First-principles data

According to PBE, F substituting for O (site 2 of 6) in La3YO6 (P3m1) (5.56% F) has a theoretical energy gap between occupied and unoccupied states of 0.000 eV.
According to PBEsol, lead on the gallium site in Hf2GaSb3 (No. 115) (1 out of 4) has a mean density of states in a window of roughly ±0.4 eV centred on E_F of 0.364 states/eV per atom.
At the MACE-MPA-0 (machine-learned potential) level, the (10-10) surface of InGaBiI (P63mc) (13.2 Å film) shows a surface formation energy of 0.1 J/m².
At the LDA level, a (11-20)-oriented film of InBP2 (thickness ≈ 7 Å, indices referred to the ordered cell, Sb substituted for the outermost P) shows an electron affinity χ of 4.5 eV.
At the PW91 level, a two-dimensional crystal of BAs (No. 156) (2-layer-thick film) (remark: doubtful) shows a directionally averaged hole effective mass (harmonic mean) of 0.352 m0.
At the PBEsol level, a (001) slab of tetragonal BaO2 (6.8 Å thick film) shows a theoretical minimum direct band gap of 2.289 eV.
According to HSE06, Bi substituting for Te (next to 3 Hg and 1 Zn) in Cd2HgZnTe4 (P3m1) (1 in 16) (remark: doubtful) has a M_tot per cell of 0.000 μ_B and a maximum local spin moment of 0.000 μ_B.
At the PBE level, the (11-20) surface of Sn3Se2Te (P-3m1) (4.4 Å film) shows an ionisation energy of 4.8 eV.
At the PBE level, GaB5Sb6 (No. 8) shows an E_form of 0.4 eV/atom.
At the optB88-vdW level, a neutral vacant tantalum site in TaMoS3Te (No. 156) (24-atom simulation cell) shows a mean density of states in a window of roughly ±0.4 eV centred on E_F of 0.380 states/eV per atom.
According to LDA, the (010) surface of Zn2SiO4 (Pbam) (14.0 Å film) has an ionisation energy of 5.8 eV.
According to PBE+D3(BJ), Ca12Si3GeO4 (No. 25) (remark: doubtful: the gap is so narrow that the bands may be crossed or inverted) has a theoretical energy gap of 0.1 eV.
At the PET-OMAD-S+D3(BJ) (machine-learned potential) level, a sheet of 4H-SnS2 (P63mc) (5 layers) shows a cleavage energy E_cl of 0.5 J/m².
At the PBE level, a two-dimensional crystal of 1T-GeI2 (1L nanosheet) shows an electron band mass of 0.23 m0.
According to optB88-vdW, arsenic on the tellurium site (site 4 of 4) in SnGeSb4Te8 (No. 166) (12.5% As-doped) has a theoretical energy gap between occupied and unoccupied states of 0.000 eV.
According to PET-MAD-S 1.6+D3(BJ) (machine-learned potential), a sheet of HfZrS3Se (Pm) (1 layer) has an E_form of -1.7 eV/atom.